Computed values

Crystal	Space group	Case	Functional	Remark	Result
first transition state in the aqueous cleavage of the Si-N bond of Si(NH2)3-NH2 (a cluster model of silicon nitride) by OH⁻ with N(CH3)4⁺	-	3 further explicit waters, etchant at 1 mol/L, its parts already together, associative path; at this point: Si-O forms	B3LYP-D4/C-PCM	-	length of the Si–N bond to the leaving group 1.764 Å; magnitude of the imaginary frequency ν‡ 158 cm⁻¹; length of the forming Si–O bond 2.446 Å; attack angle relative to the bond to the leaving group 81 deg
gaseous Hf(vinyl)Cl3⁻	-	doublet, anion of: trichloro(vinyl)hafnium	ωB97X-D3(BJ)	-	Hf–C distance (center to ligand) 2.234 Å; Hf–Cl distance (center to ligand) 2.427 Å; smallest angle subtended at hafnium by its carbon and chlorine neighbours 94 deg; largest C–Hf–Cl bond angle 130 deg; smallest Cl–Hf–Cl bond angle 101 deg; θ_max(Cl–Hf–Cl) 141 deg
dissociation of adsorbed H2O into adsorbed OH and H on Mo(110) with 2.3 preadsorbed Cp ligands per nm²	-	in-plane cell area 1.75 nm²	optB88-vdW//rev-vdW-DF2	the same calculation in rev-vdW-DF2 missed its lab check on clean surfaces' barriers	transition-state energy relative to the adsorbed reactant 0.36 eV; E_a of the reverse step, with the products adsorbed apart as the reference 1.76 eV
Ga1 In1 O4 Zn1	P2/m	F in an interstitial position adjacent to H in an interstitial position, Ga and Zn ordered in rows, charge 0, C1 symmetry, local vibrational mode: the 2nd highest of 6, a bend or wag of H across its bond to O	r²SCAN	-	harmonic frequency ω 1054 cm⁻¹; harmonic mode frequency ω (84-site supercell, Brillouin zone sampled at one point) 1071 cm⁻¹; harmonic vibrational frequency with ¹⁸O substituted for ¹⁶O at an O site 0.97 Å from the defect H atom 1051 cm⁻¹